{"compound": "Sc2MnRh3", "space_group": "P-3m1, No. 164", "method": "DFT-PBEsol", "volume per atom [A^3/atom]": 15.2}
{"compound": "wurtzite InP", "space_group": "P63mc, No. 186", "system": "Hg replacing In, substituted fraction x = 1/24", "method": "BEEF-vdW", "remark": "doubtful: it includes the strain energy of another functional's geometry", "substitution energy E_sub [eV]": 1.82}